{"compound": "antiferrodistortive O3SrTi", "system": "silver-on-titanium substitution (Ag_Ti), charge 0, spin 1/2, about C1 symmetry, nucleus: Sr with 12 O at 2.57 to 2.95 Å, 3.39 Å from the atom with the most spin, mean of 2 alike", "method": "HSE06", "remark": "this charge is never the stable one; some of the distortion may be the host's own; the isotropic part lacks core polarization", "principal HFCC A(⁸⁷Sr), smallest in magnitude [MHz]": 0.76, "⁸⁷Sr hyperfine principal value A_2 (ordered by magnitude) [MHz]": 0.80, "largest-magnitude principal value of the ⁸⁷Sr hyperfine tensor [MHz]": 0.82}